* Ag₄SiSe₄ [No. 8], (010) surface, 4.4 Å thick film: vdW-DF-cx work function φ 5.25 eV
* CaSn₂O₃ [No. 62], two-dimensional structure, 1 layer thick: MS0 (remark: doubtful: it includes the strain energy of another functional's geometry) enthalpy of formation -1.91 eV/atom
* SnGe3C4 [Cm]: DFT-r2SCAN excess enthalpy over a mechanical mixture of Cmmm GeC and Cmmm SnC 32.98 meV atom⁻¹
* YNiSiN, (100) film, about 7 Å thick (on the ordered crystal's own axes), with Cu for the outermost Ni: DFT (LDA) mean density of states in a window of roughly ±0.2 eV centred on EF 0.502 states/eV per atom, maximum spin magnetic moment on a single atom 0.000 μ_B
* PtNiCu₃ [No. 44], (010) surface, 5.3 Å thick film: MACE-MPA-0 (machine-learned potential) specific surface energy 1.62 J/m^2
* TiMnPtAl [F-43m], (110) surface, 4.2 Å film: PBEsol+DMFT calculated bandgap 0.00 eV
* Cd₂HgSSe₂ [No. 156]: PET-OMat-S (machine-learned potential) enthalpy of formation -0.47 eV/atom
* Cu₃PS₂Se₂ [No. 31], iodine-for-selenium substitution (site 1 of 2), substituted fraction x = 1/8: DFT-HSE06 (remark: doubtful: it includes the strain energy of another functional's geometry) energy of substitution 1.18 eV